Relaxed structures from a DFT study of these cases:
- an O vacancy with 2 N in place of 2 O beside it near the interface of amorphous ZrO2 on amorphous Al2O3
- an O vacancy near the interface of amorphous ZrO2 on amorphous Al2O3

They can include metastable forms and reference structures, such as a clean host or a free molecule. Learned potentials proposed many of the starting structures, and made any amorphous part.

A periodic cell (Al52N2O155Zr40), relaxed in r2SCAN:
249
Lattice="11 0 0 0 11 0 0 0 23.5601" pbc="T T T"
O 0.673 4.475 0.123
Zr 10.981 6.521 0.136
Al 3.242 7.097 0.086
Zr 1.076 9.432 0.336
Zr 4.582 2.202 0.42
O 2.279 0.116 0.546
O 9.57 3.063 0.525
O 7.027 7.229 0.453
O 3.69 5.371 0.551
Zr 8.09 1.757 0.835
O 10.037 8.246 1.006
Zr 7.983 8.874 1.062
Zr 4.44 9.947 1.064
O 1.608 7.525 1.271
O 4.33 7.714 1.439
O 8.551 10.897 1.405
O 0.829 1.929 1.639
O 7.383 4.96 1.567
O 6.268 9.773 1.767
Zr 5.33 5.754 1.862
O 4.301 1.007 1.982
O 4.933 3.621 2.046
O 10.215 5.828 2.067
Zr 0.01 3.801 2.159
O 0.688 9.819 2.322
O 6.911 1.56 2.605
Zr 2.02 0.547 2.73
O 3.268 9.795 2.736
Zr 10.628 8.042 2.994
O 1.634 4.309 3.068
O 8.49 8.919 3.1
O 6.652 6.738 3.306
Zr 2.981 7.848 3.283
Zr 8.246 5.327 3.38
O 3.967 6.046 3.413
Zr 7.434 10.729 3.476
Zr 5.162 2.322 3.582
O 9.485 3.614 3.575
O 1.222 7.091 3.904
O 9.065 0.785 4.112
O 3.276 1.497 4.102
O 6.895 3.886 4.196
O 9.387 6.914 4.314
O 0.905 0.758 4.394
O 5.989 9.534 4.421
Zr 2.719 4.881 4.64
O 4.394 3.704 4.911
Zr 7.484 7.911 4.858
O 10.826 8.976 4.892
Zr 8.369 2.519 4.995
O 6.466 1.433 5.198
O 3.415 8.247 5.237
Zr 10.34 10.841 5.479
O 1.699 3.35 5.602
O 7.51 5.925 5.579
O 8.342 9.805 5.552
Zr 2.268 1.396 5.917
Zr 10.92 7.176 5.979
Zr 5.878 4.685 6.064
O 1.649 5.897 6.105
Zr 4.789 9.415 6.111
O 9.977 1.902 6.261
O 10.271 5.184 6.295
O 4.097 0.443 6.368
O 4.194 5.815 6.445
O 6.481 8.26 6.609
O 7.81 3.53 6.696
O 1.207 10.88 6.685
Zr 0.8 4.143 7.248
O 9.239 7.434 7.241
Zr 5.734 1.388 7.285
O 1.058 8.107 7.431
Zr 8.568 5.375 7.456
Zr 2.894 6.949 7.534
O 9.873 10.449 7.534
O 5.249 3.329 7.587
Zr 7.83 9.628 7.574
O 7.678 0.844 7.812
O 5.826 10.313 7.808
O 1.814 2.361 7.924
O 3.754 8.773 7.929
O 6.538 5.513 7.954
Zr 9.505 1.596 8.256
O 10.14 3.657 8.409
Zr 0.775 9.956 8.447
O 1.593 5.505 8.531
O 4.524 1.288 9.098
Zr 5.261 4.707 9.276
O 3.98 6.296 9.319
O 8.395 9.122 9.425
O 2.385 10.795 9.407
O 10.893 0.679 9.508
O 8.846 5.641 9.467
Zr 4.407 10.105 9.46
Zr 2.462 1.943 9.819
O 3.462 3.812 9.949
O 8.895 2.216 10.108
Zr 9.574 7.503 10.062
O 0.183 8.862 10.107
O 5.715 8.506 10.156
Zr 9.744 4.033 10.538
Zr 2.092 5.407 10.521
O 2.272 7.479 10.5
O 6.081 10.893 10.48
O 6.352 3.508 10.556
O 0.985 3.617 10.586
Zr 5.707 1.676 11.09
O 10.903 5.979 11.078
Zr 4.358 7.391 11.093
O 5.806 5.859 11.153
O 3.584 9.377 11.348
Zr 7.312 9.427 11.307
Zr 10.172 0.81 11.454
O 3.81 1.583 11.535
O 1.385 1.37 11.682
N 8.66 7.756 11.733
Zr 1.54 8.973 11.754
O 8.209 0.317 11.954
Al 6.719 4.613 11.966
O 8.459 4.513 12.077
O 10.265 2.687 12.202
O 3.237 5.898 12.22
Al 0.965 3.106 12.342
O 10.915 10.125 12.384
Al 2.765 1.157 12.925
O 6.418 2.105 12.943
Al 10.844 6.223 12.869
O 1.141 7.452 13.123
O 0.762 4.716 13.199
N 6.71 8.923 13.163
Al 7.846 7.445 13.361
Al 8.09 1.326 13.513
O 2.082 10.456 13.457
O 2.229 2.796 13.572
O 6.672 4.755 13.767
O 9.271 6.243 13.815
Al 2.798 6.556 13.832
O 4.237 0.604 13.892
O 9.79 0.761 13.887
Al 8.451 4.577 14.084
O 3.577 8.194 14.077
Al 0.274 10.693 14.126
Al 5.596 1.539 14.45
O 8.626 2.844 14.396
Al 3.564 9.988 14.463
O 4.443 5.93 14.607
O 7.022 0.49 14.732
Al 1.539 4.021 14.841
Al 6.786 9.738 14.791
O 6.835 7.132 15.007
O 0.799 1.173 15.148
Al 10.179 2.122 15.107
Al 5.553 4.733 15.176
Al 4.956 7.574 15.171
O 1.999 5.765 15.256
O 5.289 2.964 15.445
O 10.741 9.615 15.418
O 10.826 3.809 15.484
O 5.158 9.477 15.502
O 8.151 9.171 15.813
O 8.399 5.119 15.974
O 2.955 10.691 15.974
O 2.392 3.129 16.177
Al 8.159 7.34 16.208
Al 2.162 1.274 16.253
O 9.546 1.211 16.498
O 9.914 7.07 16.466
Al 9.26 10.405 16.535
Al 10.197 5.148 16.601
Al 0.009 8.442 16.715
O 4.325 7.373 16.84
O 5.846 4.887 17.03
Al 2.219 6.216 16.991
O 5.17 0.828 17.097
Al 4.326 10.308 17.145
Al 5.445 2.494 17.217
O 1.595 7.898 17.331
O 7.19 2.819 17.536
Al 7.617 4.599 17.503
O 0.674 5.477 17.523
Al 8.431 1.618 17.762
O 7.307 7.197 17.752
O 10.283 9.691 17.826
O 7.956 10.938 17.825
O 2.429 1.502 17.961
Al 2.504 3.348 17.963
Al 5.561 7.664 18.034
O 9.553 4.332 18.118
O 3.153 5.163 18.076
O 5.525 9.408 18.237
O 2.978 10.052 18.411
O 4.368 3.146 18.552
Al 4.871 4.977 18.6
Al 2.116 8.639 18.864
Al 6.926 10.165 18.976
O 1.126 3.522 19.129
Al 0.102 5.02 19.206
O 7.573 5.081 19.239
O 9.057 2.029 19.328
O 5.259 6.575 19.367
Al 10.643 10.359 19.431
Al 2.629 0.472 19.468
Al 7.972 6.904 19.485
O 9.705 6.799 19.668
O 0.804 0.608 19.765
Al 8.771 3.809 19.78
O 7.662 8.786 19.771
O 0.646 8.961 19.813
O 1.093 6.207 20.153
O 3.007 7.896 20.165
O 6.647 0.403 20.281
Al 0.945 2.293 20.388
O 5.305 4.399 20.428
O 2.701 1.978 20.476
Al 3.936 3.188 20.564
Al 10.982 7.524 20.582
O 9.391 10.767 20.578
Al 8.206 1.262 20.733
O 10.219 4.199 20.736
O 3.687 10.604 20.787
Al 2.654 6.281 20.996
O 7.798 3.031 21.083
Al 5.647 6.036 21.176
O 7.22 6.878 21.201
O 2.945 4.5 21.337
Al 3.915 8.845 21.393
Al 5.222 0.248 21.452
Al 7.194 8.613 21.463
O 5.015 2.19 21.596
O 5.617 9.323 21.693
Al 6.322 3.425 21.856
O 4.271 6.922 21.942
O 0.387 2.379 22.093
O 0.034 8.05 22.281
Al 9.459 10.601 22.332
O 8.392 0.982 22.502
Al 10.278 3.812 22.551
O 6.279 5.027 22.612
O 8.351 9.259 22.609
O 1.904 6.321 22.652
O 9.346 5.464 22.925
Al 2.44 4.513 23.102
O 3.075 8.886 23.054
O 0.004 10.936 23.059
O 5.057 0.308 23.23
O 2.713 2.742 23.421
Al 1.217 1.501 23.472
O 6.523 2.669 23.524
Al 7.675 5.68 23.484

A periodic cell (Al52N2O155Zr40, charge +1, net moment 1 μB), relaxed in r2SCAN:
249
Lattice="11 0 0 0 11 0 0 0 23.5601" pbc="T T T"
O 0.691 4.5 0.13
Al 3.26 7.122 0.071
Zr 0.007 6.545 0.15
Zr 4.604 2.263 0.422
Zr 1.1 9.45 0.366
O 9.601 3.085 0.513
O 3.704 5.399 0.541
O 7.063 7.24 0.503
O 2.304 0.136 0.567
Zr 8.113 1.793 0.828
Zr 4.462 9.976 1.016
O 10.085 8.267 1.057
Zr 8.031 8.882 1.084
O 1.655 7.535 1.256
O 4.362 7.763 1.397
O 8.563 10.929 1.441
O 7.434 4.973 1.584
O 0.837 1.92 1.658
O 6.29 9.791 1.753
Zr 5.346 5.782 1.852
O 4.33 1.079 1.988
O 4.99 3.671 1.994
Zr 10.989 3.784 2.146
O 10.221 5.845 2.112
O 0.775 9.776 2.389
O 6.96 1.631 2.614
O 3.345 9.864 2.7
Zr 2.069 0.57 2.757
O 1.626 4.291 3.03
Zr 10.671 8.005 3.053
O 8.487 8.934 3.133
Zr 2.985 7.92 3.228
Zr 8.275 5.33 3.396
O 3.949 6.136 3.363
O 6.648 6.698 3.359
Zr 7.39 10.77 3.397
Zr 5.158 2.386 3.585
O 9.474 3.566 3.562
O 1.29 7.002 3.877
O 3.305 1.531 4.136
O 6.929 3.918 4.218
O 9.005 0.674 4.27
O 0.947 0.725 4.444
O 9.397 6.939 4.387
O 6.068 9.599 4.487
Zr 2.625 5.009 4.566
O 4.369 3.905 4.681
Zr 7.454 7.94 4.883
O 10.95 8.926 4.949
Zr 8.346 2.487 5.021
O 3.432 8.407 5.149
O 6.419 1.482 5.186
Zr 10.405 10.78 5.527
O 1.783 3.389 5.603
O 7.521 5.967 5.685
O 8.541 9.529 5.721
Zr 5.795 4.773 5.945
Zr 2.306 1.402 5.954
Zr 10.842 7.135 6.084
O 1.551 5.909 6.155
Zr 4.764 9.462 6.152
O 10.06 1.969 6.273
O 10.16 5.14 6.27
O 4.109 0.436 6.407
O 4.129 5.933 6.384
O 7.694 3.433 6.721
O 6.467 8.314 6.672
O 1.268 10.843 6.753
O 4.868 3.315 7.194
Zr 0.72 4.096 7.173
Zr 5.8 1.476 7.366
Zr 8.481 5.217 7.528
O 1.063 8.076 7.468
O 7.8 0.783 7.582
Zr 2.85 6.899 7.615
Zr 7.815 9.662 7.615
O 9.925 10.45 7.605
O 9.36 7.28 7.652
O 1.637 2.318 7.905
O 6.422 5.377 7.934
O 3.74 8.74 7.962
O 5.833 10.391 7.956
Zr 9.548 1.598 8.234
O 10.032 3.704 8.417
Zr 0.749 9.874 8.448
O 1.515 5.427 8.539
Zr 5.141 4.307 9.016
O 4.18 1.141 9.08
O 6.284 2.507 9.144
O 4.014 6.095 9.337
O 0.006 0.751 9.523
O 8.395 9.219 9.527
Zr 4.32 10.098 9.479
O 8.632 5.537 9.564
O 2.241 10.557 9.671
Zr 2.2 1.791 9.815
O 3.273 3.667 9.796
Zr 9.48 7.41 9.902
O 8.933 2.157 10.113
O 0.046 8.756 10.098
O 5.693 8.465 10.17
O 2.241 7.416 10.314
Zr 2.095 5.276 10.457
O 0.883 3.586 10.617
Zr 9.659 4.01 10.585
O 5.761 10.911 10.829
Zr 5.455 1.845 10.852
O 5.691 4.128 11.035
O 10.77 6 11.049
Zr 4.219 7.372 10.962
Zr 7.204 9.511 11.242
O 3.551 9.225 11.401
Zr 10.151 0.802 11.452
O 3.605 1.674 11.486
N 8.231 7.479 11.579
Zr 1.48 8.969 11.649
O 1.251 1.34 11.788
O 8.196 0.346 11.936
O 8.387 4.412 12.154
O 3.354 5.947 12.181
O 10.195 2.679 12.26
Al 0.901 3.093 12.376
Al 6.722 4.038 12.393
O 10.877 10.059 12.373
O 6.41 2.288 12.827
Al 10.877 6.223 12.833
Al 2.711 1.178 12.937
O 1.19 7.44 13.021
O 0.798 4.744 13.145
N 7.021 8.976 13.186
Al 7.786 7.306 13.376
O 2.082 10.449 13.435
Al 8.134 1.334 13.482
O 2.205 2.824 13.578
O 4.241 0.652 13.818
O 9.313 6.255 13.781
Al 2.854 6.59 13.814
O 9.797 0.739 13.894
O 6.745 4.818 13.959
O 3.596 8.217 14.123
Al 0.29 10.676 14.109
Al 8.551 4.593 14.214
Al 5.582 1.62 14.353
O 8.616 2.83 14.426
Al 3.587 10.02 14.435
O 6.984 0.567 14.634
O 4.477 5.958 14.624
Al 1.552 4.058 14.832
Al 6.872 9.804 14.806
O 6.857 7.191 15.042
O 0.82 1.181 15.128
Al 10.2 2.122 15.1
O 2.02 5.801 15.226
Al 4.971 7.617 15.208
Al 5.545 4.766 15.282
O 10.81 3.86 15.426
O 5.219 9.514 15.439
O 10.776 9.633 15.434
O 5.29 2.975 15.456
O 8.175 9.258 15.89
O 3.024 10.753 15.949
O 8.457 5.137 16.009
Al 2.175 1.306 16.246
O 2.381 3.164 16.173
Al 8.181 7.448 16.25
O 9.597 1.253 16.522
O 9.929 7.111 16.471
Al 10.226 5.189 16.623
Al 9.322 10.453 16.587
Al 0.045 8.467 16.73
O 4.35 7.417 16.863
Al 2.255 6.245 16.979
O 5.885 4.927 17.069
O 5.24 0.827 17.183
Al 5.491 2.491 17.241
Al 4.355 10.339 17.155
O 1.627 7.918 17.334
O 7.231 2.859 17.543
Al 7.66 4.64 17.538
O 0.715 5.496 17.509
Al 8.483 1.671 17.789
O 7.333 7.222 17.775
O 2.47 1.53 17.948
O 10.341 9.715 17.851
O 8.018 10.992 17.866
Al 2.539 3.374 17.96
O 9.598 4.368 18.14
O 3.193 5.186 18.053
Al 5.588 7.691 18.064
O 5.559 9.433 18.228
O 2.997 10.077 18.394
O 4.403 3.174 18.553
Al 4.899 5 18.627
Al 2.147 8.662 18.868
Al 6.946 10.214 18.978
O 1.167 3.545 19.129
Al 0.152 5.041 19.209
O 7.617 5.117 19.269
O 9.105 2.075 19.355
O 5.285 6.599 19.386
Al 2.667 0.501 19.459
Al 8 6.947 19.515
Al 10.688 10.382 19.457
O 9.73 6.856 19.68
O 0.844 0.638 19.76
Al 8.817 3.852 19.811
O 7.667 8.828 19.783
O 0.693 8.99 19.842
O 1.132 6.248 20.132
O 3.054 7.922 20.155
O 6.681 0.44 20.295
Al 0.983 2.317 20.394
O 5.339 4.428 20.438
O 2.738 2.003 20.471
Al 3.966 3.215 20.572
Al 0.016 7.552 20.599
O 9.43 10.793 20.592
Al 8.246 1.292 20.749
O 10.272 4.248 20.747
O 3.731 10.634 20.768
Al 2.685 6.31 20.992
O 7.849 3.067 21.112
Al 5.675 6.068 21.196
O 7.242 6.92 21.224
O 2.971 4.527 21.332
Al 3.94 8.88 21.389
Al 5.252 0.292 21.456
Al 7.214 8.657 21.479
O 5.049 2.227 21.596
O 5.636 9.359 21.732
Al 6.358 3.459 21.86
O 4.292 6.951 21.948
O 0.41 2.394 22.094
O 0.045 8.071 22.303
Al 9.491 10.617 22.342
O 8.42 0.993 22.514
Al 10.314 3.841 22.549
O 6.307 5.059 22.628
O 1.915 6.341 22.637
O 8.383 9.276 22.631
O 9.375 5.492 22.938
O 3.075 8.919 23.034
Al 2.454 4.539 23.101
O 0.025 10.952 23.091
O 5.084 0.364 23.231
O 2.722 2.767 23.424
Al 1.239 1.517 23.485
O 6.56 2.697 23.518
Al 7.708 5.697 23.507

A periodic cell (Al52N2O155Zr40, charge +1, net moment 1 μB), relaxed in r2SCAN:
249
Lattice="11 0 0 0 11 0 0 0 23.5601" pbc="T T T"
O 0.677 4.496 0.128
Zr 10.986 6.541 0.135
Al 3.248 7.109 0.074
Zr 4.579 2.237 0.414
Zr 1.079 9.444 0.351
O 9.584 3.079 0.524
O 3.69 5.38 0.539
O 7.036 7.245 0.491
O 2.284 0.127 0.558
Zr 8.098 1.781 0.838
O 10.051 8.258 1.026
Zr 4.446 9.963 1.046
Zr 8.003 8.893 1.078
O 1.617 7.526 1.278
O 4.339 7.726 1.424
O 8.547 10.916 1.43
O 0.835 1.929 1.648
O 7.401 4.966 1.575
Zr 5.331 5.764 1.846
O 6.269 9.788 1.78
O 4.305 1.039 1.98
O 4.945 3.639 2.037
Zr 0.014 3.799 2.148
O 10.211 5.844 2.096
O 0.713 9.802 2.356
O 6.936 1.585 2.622
Zr 2.037 0.545 2.736
O 3.292 9.807 2.719
Zr 10.636 8.017 3.016
O 1.64 4.3 3.059
O 8.486 8.918 3.123
O 6.643 6.702 3.338
Zr 2.974 7.859 3.256
Zr 8.258 5.313 3.387
O 3.956 6.061 3.389
Zr 7.402 10.733 3.463
Zr 5.165 2.331 3.569
O 9.486 3.586 3.564
O 1.232 7.056 3.92
O 3.312 1.459 4.129
O 9.054 0.718 4.155
O 6.91 3.871 4.212
O 0.926 0.735 4.415
O 9.382 6.92 4.364
O 6.014 9.514 4.46
Zr 2.71 4.901 4.62
O 4.39 3.729 4.856
Zr 7.458 7.896 4.856
O 10.861 8.935 4.93
Zr 8.374 2.483 4.978
O 6.471 1.38 5.181
O 3.425 8.273 5.202
Zr 10.371 10.797 5.488
O 1.731 3.33 5.592
O 7.532 5.907 5.631
O 8.401 9.699 5.639
Zr 2.298 1.369 5.923
Zr 5.859 4.674 6.043
Zr 10.918 7.132 6.011
O 1.614 5.865 6.122
Zr 4.791 9.362 6.148
O 10.013 1.887 6.249
O 10.229 5.163 6.284
O 4.125 0.383 6.412
O 4.172 5.812 6.408
O 6.502 8.219 6.645
O 7.777 3.437 6.702
O 1.246 10.836 6.699
Zr 0.767 4.09 7.208
Zr 5.782 1.334 7.27
O 1.074 8.062 7.435
O 5.176 3.245 7.498
Zr 8.542 5.249 7.49
Zr 2.872 6.878 7.571
O 9.315 7.362 7.555
Zr 7.858 9.569 7.611
O 9.92 10.411 7.564
O 7.725 0.771 7.804
O 1.786 2.319 7.908
O 3.755 8.702 7.949
O 5.862 10.259 7.891
O 6.506 5.413 7.953
Zr 9.555 1.54 8.228
O 10.083 3.638 8.379
Zr 0.81 9.896 8.432
O 1.558 5.411 8.534
O 4.616 1.202 9.135
Zr 5.237 4.526 9.239
O 3.987 6.163 9.26
O 0.017 0.687 9.49
O 8.769 5.548 9.506
O 8.46 9.198 9.546
Zr 4.399 10.032 9.487
O 2.401 10.714 9.463
Zr 2.319 1.877 9.834
Zr 9.557 7.413 9.909
O 3.39 3.72 9.96
O 8.971 2.108 10.086
O 5.762 8.4 10.127
O 0.134 8.778 10.081
O 6.431 3.316 10.355
O 2.244 7.383 10.367
Zr 9.682 3.958 10.548
Zr 2.044 5.332 10.524
O 0.903 3.554 10.584
O 5.8 10.722 10.894
O 10.842 5.981 11.044
Zr 4.378 7.215 10.977
Zr 5.569 1.628 11.052
O 5.704 5.563 11.155
O 3.587 9.183 11.341
Zr 7.267 9.369 11.272
Zr 10.188 0.746 11.416
O 3.67 1.552 11.482
N 8.315 7.406 11.587
O 1.299 1.33 11.721
Zr 1.551 8.887 11.695
O 8.151 0.372 11.918
Al 6.633 4.287 12.008
O 8.401 4.338 12.06
O 10.216 2.609 12.239
O 3.211 5.932 12.219
Al 0.906 3.067 12.352
O 10.903 10.048 12.362
O 6.17 2.581 12.826
Al 10.862 6.197 12.842
Al 2.716 1.165 12.932
O 0.767 4.701 13.132
O 1.137 7.439 13.077
N 6.966 8.768 13.204
Al 7.624 7.012 13.349
O 2.091 10.457 13.425
Al 8.19 1.305 13.464
O 2.202 2.801 13.553
O 6.829 5.133 13.697
O 9.319 6.172 13.765
Al 2.842 6.594 13.844
O 4.228 0.717 13.865
O 9.797 0.691 13.91
Al 8.539 4.531 14.068
Al 0.294 10.647 14.116
O 3.527 8.248 14.153
Al 5.554 1.764 14.364
O 8.601 2.798 14.363
Al 3.576 10.048 14.444
O 6.916 0.586 14.469
O 4.468 6.018 14.624
Al 6.827 9.817 14.708
Al 1.551 4.038 14.814
O 0.811 1.167 15.128
Al 10.2 2.108 15.094
Al 5.752 5.011 15.223
O 1.997 5.782 15.226
O 6.748 7.097 15.198
Al 4.906 7.669 15.246
O 5.434 3.189 15.404
O 10.813 3.821 15.42
O 5.2 9.547 15.41
O 10.745 9.623 15.443
O 8.109 9.316 15.844
O 8.396 5.006 15.942
O 2.971 10.728 15.955
Al 2.174 1.304 16.24
O 2.394 3.152 16.155
Al 8.108 7.545 16.272
O 9.559 1.266 16.512
O 9.834 7.106 16.453
Al 10.16 5.16 16.568
Al 9.288 10.467 16.571
Al 10.983 8.444 16.735
O 5.163 0.955 16.929
O 4.309 7.493 16.907
Al 2.19 6.241 16.973
O 5.895 4.993 17.095
Al 4.354 10.413 17.121
Al 5.477 2.614 17.159
O 1.577 7.92 17.332
Al 7.653 4.64 17.54
O 0.642 5.511 17.476
O 7.203 2.872 17.587
Al 8.461 1.692 17.795
O 7.317 7.299 17.818
O 10.273 9.703 17.85
O 7.99 0.015 17.867
O 2.451 1.533 17.946
Al 2.529 3.377 17.946
O 3.151 5.21 18.048
O 9.554 4.37 18.12
Al 5.565 7.757 18.088
O 5.563 9.523 18.209
O 3.012 10.099 18.396
O 4.382 3.204 18.525
Al 4.87 5.046 18.606
Al 2.149 8.679 18.842
Al 6.962 10.227 19.006
O 1.138 3.56 19.1
Al 0.118 5.058 19.184
O 7.61 5.144 19.276
O 9.091 2.087 19.363
O 5.259 6.637 19.397
Al 10.661 10.39 19.444
Al 2.636 0.51 19.461
Al 7.989 6.96 19.525
O 0.813 0.653 19.748
O 9.722 6.869 19.677
Al 8.79 3.864 19.813
O 7.653 8.841 19.815
O 0.686 9.008 19.816
O 1.116 6.249 20.118
O 3.025 7.937 20.16
O 6.661 0.457 20.306
Al 0.953 2.339 20.374
O 5.321 4.44 20.425
O 2.713 2.023 20.454
Al 3.952 3.228 20.552
Al 0.016 7.569 20.58
O 9.407 10.801 20.588
O 10.256 4.25 20.738
Al 8.229 1.308 20.754
O 3.692 10.645 20.789
Al 2.665 6.315 20.985
O 7.829 3.08 21.122
Al 5.654 6.073 21.189
O 7.226 6.919 21.237
O 2.952 4.532 21.324
Al 3.909 8.885 21.398
Al 5.226 0.292 21.458
Al 7.186 8.653 21.498
O 5.019 2.234 21.599
O 5.609 9.361 21.725
Al 6.332 3.461 21.867
O 4.27 6.952 21.951
O 0.391 2.398 22.085
O 0.048 8.079 22.289
Al 9.472 10.622 22.338
O 8.407 1.003 22.517
Al 10.288 3.833 22.548
O 6.274 5.059 22.632
O 1.9 6.34 22.64
O 8.362 9.286 22.631
O 9.352 5.485 22.935
Al 2.439 4.531 23.088
O 3.065 8.907 23.056
O 0.012 10.955 23.078
O 5.06 0.347 23.235
O 2.706 2.759 23.413
Al 1.218 1.513 23.471
O 6.531 2.691 23.53
Al 7.682 5.704 23.494
